Q: What does r2SCAN with HSE06 band edges + a polaron self-interaction correction give for Bi on Mg's site in MgZn7Se8 [F-43m] (an ordered alloy) (remark: such peaks were too low in GaN)?
A: The emission peak energy for radiative hole capture in charge state 0 is 1.46 eV.

Task: estimate the r2SCAN with HSE06 band edges result for Ce at the Zr position in zircon-type ZrSiO4 (remark: may be too deep; such peaks were too low in GaN; not checked against measurements).
Answer: emission peak energy for radiative hole capture in charge state -1 3.22 eV

Q: What does r2SCAN+rVV10 with HSE06 band edges give for Si at the Cd position in cubic CdTe (remark: a charge may not be stable; such peaks were too low in GaN)?
A: The emission peak energy for radiative hole capture in charge state +1 is 0.47 eV.

Q: What does r2SCAN+rVV10 with HSE06 band edges give for Nb on Pb's site in rock-salt PbSe [Fm-3m] (remark: such peaks were too low in GaN; this method missed its lab check on levels)?
A: The emission peak energy for radiative hole capture in charge state +2 is 0.31 eV.

Q: What does r2SCAN with HSE06 band edges give for Zr on Ga's site in Ga3AlP4 [P-43m] (an ordered alloy) (remark: such peaks were too low in GaN; this method missed its lab check on levels)?
A: The emission peak energy for radiative hole capture in charge state 0 is 1.32 eV.

Task: estimate the r2SCAN with HSE06 band edges result for Fe at an interstitial site in hafnium zirconium oxide (HfZrO4) [P2_1, No. 4] (alloy with ordered site occupancies) (remark: a lower state may be missing; such peaks were too low in GaN).
Answer: emission peak energy for radiative electron capture in charge state +3 2.66 eV

Q: What does r2SCAN with HSE06 band edges give for W at the Al position in gallium aluminum phosphide (GaAl3P4) [P-43m, No. 215] (alloy with ordered site occupancies) (remark: such peaks were too low in GaN)?
A: The emission peak energy for radiative hole capture in charge state 0 is 1.36 eV.